Simulation summary

compound, space group, functional, result
copper indium titanium selenide (CuInTiSe3), "P21/m, no. 11", DFT-r2SCAN, plasma frequency ω_p 0.28 eV; rms band velocity at the Fermi level 1.51 ×10⁵ m/s; lowest plasma frequency ω_p 0.22 eV; largest principal plasma frequency 0.32 eV; figure of merit ρλ along the optimal transport axis 824 ×10⁻¹⁶ Ω m²
Ba8RhAu2Ga, Cmmm, DFT-r2SCAN, plasma frequency ω_p 1.78 eV; rms band velocity at the Fermi level 2.70 ×10⁵ m/s; bulk resistivity × electron mean free path 44.1 ×10⁻¹⁶ Ω m²; lowest plasma frequency ω_p 1.57 eV; largest principal plasma frequency 1.97 eV; figure of merit ρλ along the optimal transport axis 38.5 ×10⁻¹⁶ Ω m²